Computed values

An ordered monolayer of the carboxylic acid C12H24O2 (R-COOH → RCOO* + ½ H2, R = undecyl) on bare Cu(100) (4.51 molecules per nm², 2 per cell) was studied in r2SCAN+rVV10 on rev-vdW-DF2 geometries (remark: this kind of calculation missed its lab check; such changes were mostly too negative), where its change in work function after coating (Δφ) equals -0.79 eV.